First-principles data

Task: estimate the PBE0-D3(BJ)/SMD//B3LYP-D4 result for the aqueous Sn(OH)F2-OSn(OH)3 + HF reaction (Sn–O cleavage, SnO2 cluster model) (3 further explicit waters, etchant at 1 mol/L, a path on which the metal first binds the new group) (remark: this method missed its lab check; includes the metal's uptake of water; the metal may hold too few waters; forms with a further bridge, which can be much lower, were left out).
Answer: Gibbs energy of the reactant complex relative to the separated reactants (25 °C) -101.7 kJ/mol, Gibbs energy of the first transition state relative to the separated reactants (Sn-F forms, 25 °C) -58.9 kJ/mol, Gibbs energy of the intermediate relative to the separated reactants (with the bond whole and a new group other than water on the metal, 25 °C) -140.2 kJ/mol, Gibbs energy of the second transition state relative to the separated reactants (Sn-O breaks, 25 °C) -80.7 kJ/mol and Gibbs energy of the product complex relative to the separated reactants (25 °C) -117.8 kJ/mol